DFT results

We ran DFT (r2SCAN) on the (10-11) surface of mu-phase Fe6Ta7 (8.4 Å thin film) (remark: doubtful) and found that its surface energy γ is 3.0 J m-2.
When Ca4Ir4SO13 (C2) (far pair) is calculated with DFT (r2SCAN), the average DOS within approximately ±0.4 eV of the Fermi level is 0.635 states/eV per atom and the defect pairing energy (negative when pairing is favourable) is -0.001 eV.